Computed values

We ran LAK on r2SCAN geometries on an O atom (bonded to 2 In, 1 Ga and 1 Zn at 1.84 to 2.27 Å) in amorphous InGaZnO4 (defect-free, quenched sample 4) (remark: such values missed their lab check; a learned potential made the glass) and found that its oxygen-17 quadrupolar coupling C_Q is -2.77 MHz.